* bare Cu(111) surface, surface Cu atom (bonded to 9 Cu, and to O of the adsorbate; 0.1 Å above the adsorbate-free surface's top heavy atom) beside intact adsorbed iPrOH, at a coverage of 1.14/nm²: PBEsol ΔSCF on r2SCAN+rVV10 geometries Cu 2p3/2 binding energy (referenced to the Fermi level, calibrated to one measured line) 932.43 eV, copper 2p3/2 core-electron binding energy shift (ΔCEBE) from the same level in the substrate -0.39 eV